Calculated properties

crystal & system & functional & remark & magnitude of the difference between its faces' vacuum levels [eV] \\
\hline
free-standing ZrO2 slab (parent phase: monoclinic P21/c, orientation: (-101), cation layers: 8) & H2O coverage of 3 per 35 Å² on each side & PBEsol on r2SCAN+rVV10 geometries & not checked against measurements; sensitive to the arrangement of H & 0.00 \\
free-standing rutile (P42/mnm) TiO2(001) slab with 10 cation layers & (2×2) surface cell of 84 Å², 4 HCl adsorbed per side & LDA on r2SCAN+rVV10 geometries & not checked against measurements; sensitive to the arrangement of H & 0.02 \\
(111) slab in vacuum with 5 cation layers cleaved from bulk cubic HfO2 (space group P-43m) & H2O coverage of 2 per 44 Å² on each side & LDA on r2SCAN+rVV10 geometries & not checked against measurements; the film left that phase as it relaxed, and what it became depends on the search; sensitive to the arrangement of H & 1.02 \\
unsupported (112) nanosheet comprising 8 cationic layers of t-Hf0.5Zr0.5O2 (P42/nmc) & cations ordered in alternating Hf and Zr planes, 3 HF added to each face of the 37 Å² surface cell, Miller indices for a 3.6 × 3.6 × 5.2 Å cell & r2SCAN+rVV10 & not checked against measurements; it may have no barrier to the lower form; sensitive to the arrangement of H; only metastable & 0.01 \\
a free-standing (010) film of 10 cation layers cut from β (C2/m) Ga2O3 & indexed on a 12.2 × 3.0 × 5.8 Å cell, with 7 H2O taken up on each face per 69 Å² cell & LDA on r2SCAN+rVV10 geometries & not checked against measurements; some molecules are loosely bound and turn easily; sensitive to the arrangement of H & 0.00 \\